Q: What does DFT-HSE06 give for orthorhombic Zr4Pd2Bi5Sb (space group Fmm2) (remark: doubtful: it includes the strain energy of another functional's geometry)?
A: The ΔHf is -0.5 eV/atom.

Task: estimate the optB86b-vdW result for orthorhombic ordered ZrTe0.5Se0.5 (space group Pmc21).
Answer: ΔHf -1.1 eV/atom

Task: estimate the DFT-r2SCAN result for rhombohedral PtPdSi4 (space group R-3m).
Answer: ΔHf -0.3 eV/atom

Task: estimate the vdW-DF2 result for orthorhombic V5InBC (space group Imm2).
Answer: ΔHf -0.2 eV/atom